Q: What does PET-OMAD-S (machine-learned potential) give for Au2In3Sn (R-3m) (R-3m order with 25% unlike pairs)?
A: The formation energy is -0.22 eV per atom.

Task: estimate the r²SCAN+rVV10 result for hexagonal ReB2 (P63/mmc) (remark: doubtful: it includes the strain energy of another functional's geometry).
Answer: formation energy -0.44 eV per atom

Q: What does rVV10 give for ordered Zr0.8Ti0.2N (C2/m) (remark: doubtful: it includes the strain energy of another functional's geometry)?
A: The formation energy is -1.77 eV per atom.

Q: What does rev-vdW-DF2 give for Al3C5Hf3 (P63/mmc) (remark: doubtful: it includes the strain energy of another functional's geometry)?
A: The formation energy is -0.70 eV per atom.

Q: What does DFT-PBE give for As4Nb5 (I4/m)?
A: The formation energy is -0.63 eV per atom.

Task: estimate the PW91 result for CGe3Si3Zr (Pmm2) (remark: doubtful: it includes the strain energy of another functional's geometry).
Answer: formation energy 0.09 eV per atom

Task: estimate the DFT (LDA) result for Cl6NaPb2Rb (P4/mmm).
Answer: formation energy -1.44 eV per atom

Task: estimate the PET-OMAD-S (machine-learned potential) result for ordered InP0.75As0.25 (I-42m).
Answer: formation energy -0.20 eV per atom